Calculated properties

diaspore (AlO(OH)) (Pnma) / HSE06 / calculated smallest direct band-gap energy Eg,dir 7.68 eV